crystal & method & remark & result \\
\hline
In$_{0.1875}$Ga$_{0.8125}$As$_{0.9375}$P$_{0.0625}$/InAlAs (In fraction 0.9375) on InP(001) & HSE06+SOC & - & ΔE$_c$ (In$_{0.9375}$Al$_{0.0625}$As relative to In$_{0.1875}$Ga$_{0.8125}$As$_{0.9375}$P$_{0.0625}$) -0.219 eV; ΔE$_v$ (In$_{0.1875}$Ga$_{0.8125}$As$_{0.9375}$P$_{0.0625}$ relative to In$_{0.9375}$Al$_{0.0625}$As) 0.008 eV; calculated band gap E$_g$ of In$_{0.1875}$Ga$_{0.8125}$As$_{0.9375}$P$_{0.0625}$ 0.676 eV; calculated band gap E$_g$ of In$_{0.9375}$Al$_{0.0625}$As 0.465 eV \\
In0.4375Al0.5625Sb/In0.5625Al0.4375As0.3125Sb0.6875 on In0.4375Al0.5625Sb(001) & HSE06+SOC & - & ΔE$_c$ (In$_{0.5625}$Al$_{0.4375}$As$_{0.3125}$Sb$_{0.6875}$ relative to In$_{0.4375}$Al$_{0.5625}$Sb) -0.461 eV; ΔE$_v$ (In$_{0.4375}$Al$_{0.5625}$Sb relative to In$_{0.5625}$Al$_{0.4375}$As$_{0.3125}$Sb$_{0.6875}$) -0.011 eV; calculated band gap E$_g$ of In$_{0.4375}$Al$_{0.5625}$Sb 1.117 eV; calculated band gap E$_g$ of In$_{0.5625}$Al$_{0.4375}$As$_{0.3125}$Sb$_{0.6875}$ 0.645 eV \\
ZnMgTe (Zn fraction 0.75)/CdSTe (Te fraction 0.3125) on GaSb(001) & HSE06+SOC & - & ΔE$_c$ (CdS$_{0.6875}$Te$_{0.3125}$ relative to Zn$_{0.75}$Mg$_{0.25}$Te) -1.217 eV; ΔE$_v$ (Zn$_{0.75}$Mg$_{0.25}$Te relative to CdS$_{0.6875}$Te$_{0.3125}$) 0.375 eV; calculated band gap E$_g$ of Zn$_{0.75}$Mg$_{0.25}$Te 2.140 eV; calculated band gap E$_g$ of CdS$_{0.6875}$Te$_{0.3125}$ 1.298 eV \\
MgZnO (Mg fraction 0.0625)/MgZnO (Mg fraction 0.3125) on GaN(0001) & HSE06+SOC & - & ΔE$_c$ (Mg$_{0.3125}$Zn$_{0.6875}$O relative to Mg$_{0.0625}$Zn$_{0.9375}$O) 0.337 eV; calculated band gap E$_g$ of Mg$_{0.0625}$Zn$_{0.9375}$O 2.592 eV; calculated band gap E$_g$ of Mg$_{0.3125}$Zn$_{0.6875}$O 3.141 eV \\
AlGaSb (Al fraction 0.625)/AlGaSb (Al fraction 0.9375) on GaSb(001) & HSE06+SOC & - & ΔE$_c$ (Al$_{0.9375}$Ga$_{0.0625}$Sb relative to Al$_{0.625}$Ga$_{0.375}$Sb) -0.021 eV; ΔE$_v$ (Al$_{0.625}$Ga$_{0.375}$Sb relative to Al$_{0.9375}$Ga$_{0.0625}$Sb) 0.143 eV; calculated band gap E$_g$ of Al$_{0.625}$Ga$_{0.375}$Sb 1.302 eV; calculated band gap E$_g$ of Al$_{0.9375}$Ga$_{0.0625}$Sb 1.423 eV \\
AlAsP (P fraction 0.25)/InAlP (In fraction 0.1875) on AlAs$_{0.75}$P$_{0.25}$(001) & HSE06+SOC & - & ΔE$_c$ (In$_{0.1875}$Al$_{0.8125}$P relative to AlAs$_{0.75}$P$_{0.25}$) -0.136 eV; ΔE$_v$ (AlAs$_{0.75}$P$_{0.25}$ relative to In$_{0.1875}$Al$_{0.8125}$P) 0.244 eV; calculated band gap E$_g$ of AlAs$_{0.75}$P$_{0.25}$ 1.999 eV; calculated band gap E$_g$ of In$_{0.1875}$Al$_{0.8125}$P 2.107 eV \\
PbSn0.5Ti0.5O3/KTaO3 on SrTiO3(001) & a dielectric-dependent hybrid+SOC & this method failed a lab check: barrier for electrons & ΔE$_c$ (KTaO$_3$ relative to PbSn$_{0.5}$Ti$_{0.5}$O$_3$) -0.247 eV \\
In0.9375Ga0.0625P0.5625Sb0.4375/Al0.3125Ga0.6875As0.0625Sb0.9375 on GaSb(001) & HSE06+SOC & - & ΔE$_c$ (Al$_{0.3125}$Ga$_{0.6875}$As$_{0.0625}$Sb$_{0.9375}$ relative to In$_{0.9375}$Ga$_{0.0625}$P$_{0.5625}$Sb$_{0.4375}$) 0.625 eV; ΔE$_v$ (In$_{0.9375}$Ga$_{0.0625}$P$_{0.5625}$Sb$_{0.4375}$ relative to Al$_{0.3125}$Ga$_{0.6875}$As$_{0.0625}$Sb$_{0.9375}$) -0.222 eV; calculated band gap E$_g$ of In$_{0.9375}$Ga$_{0.0625}$P$_{0.5625}$Sb$_{0.4375}$ 0.542 eV; calculated band gap E$_g$ of Al$_{0.3125}$Ga$_{0.6875}$As$_{0.0625}$Sb$_{0.9375}$ 0.944 eV \\
AlAs/Al0.4375Ga0.5625As on In0.1875Al0.8125As(001) & HSE06+SOC & - & ΔE$_c$ (Al$_{0.4375}$Ga$_{0.5625}$As relative to AlAs) 0.168 eV; ΔE$_v$ (AlAs relative to Al$_{0.4375}$Ga$_{0.5625}$As) -0.341 eV; calculated band gap E$_g$ of AlAs 1.874 eV; calculated band gap E$_g$ of Al$_{0.4375}$Ga$_{0.5625}$As 1.701 eV \\
InAlAs (In fraction 0.125)/In$_{0.875}$Ga$_{0.125}$As$_{0.125}$P$_{0.875}$ on GaAs(001) & HSE06+SOC & - & ΔE$_c$ (In$_{0.875}$Ga$_{0.125}$As$_{0.125}$P$_{0.875}$ relative to In$_{0.125}$Al$_{0.875}$As) -0.368 eV; ΔE$_v$ (In$_{0.125}$Al$_{0.875}$As relative to In$_{0.875}$Ga$_{0.125}$As$_{0.125}$P$_{0.875}$) -0.166 eV; calculated band gap E$_g$ of In$_{0.125}$Al$_{0.875}$As 1.869 eV; calculated band gap E$_g$ of In$_{0.875}$Ga$_{0.125}$As$_{0.125}$P$_{0.875}$ 1.335 eV \\
β-Al0.25Ga1.75O3/β-Al0.75In0.5Ga0.75O3 on β-Al0.75In0.5Ga0.75O3(010) & a dielectric-dependent hybrid+SOC & - & ΔE$_c$ (β-Al$_{0.75}$In$_{0.5}$Ga$_{0.75}$O$_3$ relative to β-Al$_{0.25}$Ga$_{1.75}$O$_3$) -0.159 eV; calculated band gap E$_g$ of β-Al$_{0.25}$Ga$_{1.75}$O$_3$ 5.057 eV; calculated band gap E$_g$ of β-Al$_{0.75}$In$_{0.5}$Ga$_{0.75}$O$_3$ 4.952 eV \\
In$_{0.0625}$Al$_{0.625}$Ga$_{0.3125}$As/GaAs on GaAs(001) & HSE06+SOC & - & ΔE$_c$ (GaAs relative to In$_{0.0625}$Al$_{0.625}$Ga$_{0.3125}$As) -0.276 eV; ΔE$_v$ (In$_{0.0625}$Al$_{0.625}$Ga$_{0.3125}$As relative to GaAs) -0.323 eV; calculated band gap E$_g$ of In$_{0.0625}$Al$_{0.625}$Ga$_{0.3125}$As 1.903 eV; calculated band gap E$_g$ of GaAs 1.304 eV \\
Zn$_{0.5625}$Mg$_{0.4375}$S$_{0.3125}$Se$_{0.6875}$/AlPSb (Sb fraction 0.3125) on AlP$_{0.6875}$Sb$_{0.3125}$(110) & HSE06+SOC & this method failed a lab check: barrier for electrons & ΔE$_c$ (AlP$_{0.6875}$Sb$_{0.3125}$ relative to Zn$_{0.5625}$Mg$_{0.4375}$S$_{0.3125}$Se$_{0.6875}$) -0.127 eV \\
AlAs/InAlAs (In fraction 0.25) on GaAs(001) & HSE06+SOC & - & ΔE$_c$ (In$_{0.25}$Al$_{0.75}$As relative to AlAs) 0.070 eV; ΔE$_v$ (AlAs relative to In$_{0.25}$Al$_{0.75}$As) -0.251 eV; calculated band gap E$_g$ of AlAs 1.971 eV; calculated band gap E$_g$ of In$_{0.25}$Al$_{0.75}$As 1.791 eV \\
HgZnSe (Hg fraction 0.5625)/HgMgSe (Hg fraction 0.1875) on Hg$_{0.1875}$Mg$_{0.8125}$Se(110) & HSE06+SOC & - & ΔE$_c$ (Hg$_{0.1875}$Mg$_{0.8125}$Se relative to Hg$_{0.5625}$Zn$_{0.4375}$Se) 1.032 eV; ΔE$_v$ (Hg$_{0.5625}$Zn$_{0.4375}$Se relative to Hg$_{0.1875}$Mg$_{0.8125}$Se) 0.783 eV; calculated band gap E$_g$ of Hg$_{0.5625}$Zn$_{0.4375}$Se 0.650 eV; calculated band gap E$_g$ of Hg$_{0.1875}$Mg$_{0.8125}$Se 2.465 eV \\
In$_{0.9375}$Al$_{0.0625}$As$_{0.5}$P$_{0.5}$/In$_{0.8125}$Al$_{0.0625}$Ga$_{0.125}$As$_{0.5}$P$_{0.5}$ on InP(001) & HSE06+SOC & - & ΔE$_c$ (In$_{0.8125}$Al$_{0.0625}$Ga$_{0.125}$As$_{0.5}$P$_{0.5}$ relative to In$_{0.9375}$Al$_{0.0625}$As$_{0.5}$P$_{0.5}$) 0.021 eV; ΔE$_v$ (In$_{0.9375}$Al$_{0.0625}$As$_{0.5}$P$_{0.5}$ relative to In$_{0.8125}$Al$_{0.0625}$Ga$_{0.125}$As$_{0.5}$P$_{0.5}$) 0.038 eV; calculated band gap E$_g$ of In$_{0.9375}$Al$_{0.0625}$As$_{0.5}$P$_{0.5}$ 0.972 eV; calculated band gap E$_g$ of In$_{0.8125}$Al$_{0.0625}$Ga$_{0.125}$As$_{0.5}$P$_{0.5}$ 1.030 eV \\
Ba$_{0.5}$Sr$_{0.5}$Zr$_{0.75}$Ti$_{0.25}$O$_3$/PbZr$_{0.5}$Sn$_{0.5}$O$_3$ on Ba$_{0.5}$Sr$_{0.5}$Zr$_{0.75}$Ti$_{0.25}$O$_3$(001) & a dielectric-dependent hybrid+SOC & this method failed a lab check: barrier for electrons & ΔE$_c$ (PbZr$_{0.5}$Sn$_{0.5}$O$_3$ relative to Ba$_{0.5}$Sr$_{0.5}$Zr$_{0.75}$Ti$_{0.25}$O$_3$) -0.033 eV \\
In$_{0.3125}$Al$_{0.6875}$P$_{0.875}$Sb$_{0.125}$/InGaP (In fraction 0.375) on GaAs(001) & HSE06+SOC & - & ΔE$_c$ (In$_{0.375}$Ga$_{0.625}$P relative to In$_{0.3125}$Al$_{0.6875}$P$_{0.875}$Sb$_{0.125}$) 0.135 eV; ΔE$_v$ (In$_{0.3125}$Al$_{0.6875}$P$_{0.875}$Sb$_{0.125}$ relative to In$_{0.375}$Ga$_{0.625}$P) 0.047 eV; calculated band gap E$_g$ of In$_{0.3125}$Al$_{0.6875}$P$_{0.875}$Sb$_{0.125}$ 1.769 eV; calculated band gap E$_g$ of In$_{0.375}$Ga$_{0.625}$P 1.951 eV \\
LaAl$_{0.5}$Lu$_{0.5}$O$_3$/PbSnO$_3$ on PbSnO$_3$(001) & a dielectric-dependent hybrid+SOC & this method failed a lab check: barrier for electrons & ΔE$_c$ (PbSnO$_3$ relative to LaAl$_{0.5}$Lu$_{0.5}$O$_3$) -2.900 eV \\
K$_{0.5}$Ag$_{0.5}$NbO$_3$/K$_{0.5}$Ag$_{0.5}$Ta$_{0.5}$Nb$_{0.5}$O$_3$ on SrTiO$_3$(001) & a dielectric-dependent hybrid+SOC & this method failed a lab check: barrier for electrons & ΔE$_c$ (K$_{0.5}$Ag$_{0.5}$Ta$_{0.5}$Nb$_{0.5}$O$_3$ relative to K$_{0.5}$Ag$_{0.5}$NbO$_3$) 0.313 eV \\
InP/AlAs0.625Sb0.375 on InP(001) & HSE06+SOC & - & ΔE$_c$ (AlAs$_{0.625}$Sb$_{0.375}$ relative to InP) 0.530 eV; ΔE$_v$ (InP relative to AlAs$_{0.625}$Sb$_{0.375}$) -0.392 eV; calculated band gap E$_g$ of InP 1.384 eV; calculated band gap E$_g$ of AlAs$_{0.625}$Sb$_{0.375}$ 1.523 eV \\
In0.3125Ga0.6875Sb/In0.25Al0.75Sb on In0.25Al0.75Sb(110) & HSE06+SOC & - & ΔE$_c$ (In$_{0.25}$Al$_{0.75}$Sb relative to In$_{0.3125}$Ga$_{0.6875}$Sb) 0.812 eV; ΔE$_v$ (In$_{0.3125}$Ga$_{0.6875}$Sb relative to In$_{0.25}$Al$_{0.75}$Sb) 0.352 eV; calculated band gap E$_g$ of In$_{0.3125}$Ga$_{0.6875}$Sb 0.251 eV; calculated band gap E$_g$ of In$_{0.25}$Al$_{0.75}$Sb 1.415 eV \\
CaZr$_{0.75}$Sn$_{0.25}$O$_3$/KTa$_{0.25}$Nb$_{0.75}$O$_3$ on SrTiO$_3$(001) & a dielectric-dependent hybrid+SOC & this method failed a lab check: barrier for electrons & ΔE$_c$ (KTa$_{0.25}$Nb$_{0.75}$O$_3$ relative to CaZr$_{0.75}$Sn$_{0.25}$O$_3$) -3.199 eV \\
KTa$_{0.75}$Nb$_{0.25}$O$_3$/Ba$_{0.5}$Ca$_{0.5}$HfO$_3$ on KTa$_{0.75}$Nb$_{0.25}$O$_3$(001) & a dielectric-dependent hybrid+SOC & this method failed a lab check: barrier for electrons & ΔE$_c$ (Ba$_{0.5}$Ca$_{0.5}$HfO$_3$ relative to KTa$_{0.75}$Nb$_{0.25}$O$_3$) 2.256 eV \\
In$_{0.6875}$Al$_{0.3125}$As$_{0.3125}$P$_{0.6875}$/Al$_{0.3125}$Ga$_{0.6875}$As$_{0.875}$P$_{0.125}$ on In$_{0.625}$Al$_{0.375}$P(001) & HSE06+SOC & - & ΔE$_c$ (Al$_{0.3125}$Ga$_{0.6875}$As$_{0.875}$P$_{0.125}$ relative to In$_{0.6875}$Al$_{0.3125}$As$_{0.3125}$P$_{0.6875}$) 0.115 eV; ΔE$_v$ (In$_{0.6875}$Al$_{0.3125}$As$_{0.3125}$P$_{0.6875}$ relative to Al$_{0.3125}$Ga$_{0.6875}$As$_{0.875}$P$_{0.125}$) -0.242 eV; calculated band gap E$_g$ of In$_{0.6875}$Al$_{0.3125}$As$_{0.3125}$P$_{0.6875}$ 1.741 eV; calculated band gap E$_g$ of Al$_{0.3125}$Ga$_{0.6875}$As$_{0.875}$P$_{0.125}$ 1.614 eV \\
Ge0.875Sn0.125/Ge on Ge(110) & HSE06+SOC & - & ΔE$_c$ (Ge relative to Ge$_{0.875}$Sn$_{0.125}$) 0.185 eV; ΔE$_v$ (Ge$_{0.875}$Sn$_{0.125}$ relative to Ge) 0.266 eV; calculated band gap E$_g$ of Ge$_{0.875}$Sn$_{0.125}$ 0.266 eV; calculated band gap E$_g$ of Ge 0.716 eV \\
CdTe/Hg$_{0.5}$Mg$_{0.5}$Se$_{0.4375}$Te$_{0.5625}$ on CdTe(001) & HSE06+SOC & - & ΔE$_c$ (Hg$_{0.5}$Mg$_{0.5}$Se$_{0.4375}$Te$_{0.5625}$ relative to CdTe) -0.467 eV; ΔE$_v$ (CdTe relative to Hg$_{0.5}$Mg$_{0.5}$Se$_{0.4375}$Te$_{0.5625}$) 0.187 eV; calculated band gap E$_g$ of CdTe 1.266 eV; calculated band gap E$_g$ of Hg$_{0.5}$Mg$_{0.5}$Se$_{0.4375}$Te$_{0.5625}$ 0.986 eV \\
YAlO3/Sr0.5Ca0.5Ti0.25Ge0.75O3 on YAlO3(001) & a dielectric-dependent hybrid+SOC & this method failed a lab check: barrier for electrons & ΔE$_c$ (Sr$_{0.5}$Ca$_{0.5}$Ti$_{0.25}$Ge$_{0.75}$O$_3$ relative to YAlO$_3$) -2.785 eV \\
AlAsP (P fraction 0.3125)/GaAsSb (Sb fraction 0.125) on GaAs(001) & HSE06+SOC & - & ΔE$_c$ (GaAs$_{0.875}$Sb$_{0.125}$ relative to AlAs$_{0.6875}$P$_{0.3125}$) 0.030 eV; ΔE$_v$ (AlAs$_{0.6875}$P$_{0.3125}$ relative to GaAs$_{0.875}$Sb$_{0.125}$) -0.903 eV; calculated band gap E$_g$ of AlAs$_{0.6875}$P$_{0.3125}$ 1.930 eV; calculated band gap E$_g$ of GaAs$_{0.875}$Sb$_{0.125}$ 1.057 eV \\
In0.3125Al0.6875N/In0.375Ga0.625N on In0.375Ga0.625N(0001) & HSE06+SOC & - & ΔE$_c$ (In$_{0.375}$Ga$_{0.625}$N relative to In$_{0.3125}$Al$_{0.6875}$N) -0.729 eV; calculated band gap E$_g$ of In$_{0.3125}$Al$_{0.6875}$N 2.948 eV; calculated band gap E$_g$ of In$_{0.375}$Ga$_{0.625}$N 1.870 eV \\
LaAl0.25Sc0.75O3/Ba0.5Sr0.5TiO3 on Ba0.5Sr0.5TiO3(001) & a dielectric-dependent hybrid+SOC & this method failed a lab check: barrier for electrons & ΔE$_c$ (Ba$_{0.5}$Sr$_{0.5}$TiO$_3$ relative to LaAl$_{0.25}$Sc$_{0.75}$O$_3$) -2.718 eV \\
GaP/Al0.8125Ga0.1875As0.25P0.75 on GaP(001) & HSE06+SOC & - & ΔE$_c$ (Al$_{0.8125}$Ga$_{0.1875}$As$_{0.25}$P$_{0.75}$ relative to GaP) -0.488 eV; ΔE$_v$ (GaP relative to Al$_{0.8125}$Ga$_{0.1875}$As$_{0.25}$P$_{0.75}$) 0.252 eV; calculated band gap E$_g$ of GaP 2.218 eV; calculated band gap E$_g$ of Al$_{0.8125}$Ga$_{0.1875}$As$_{0.25}$P$_{0.75}$ 1.982 eV \\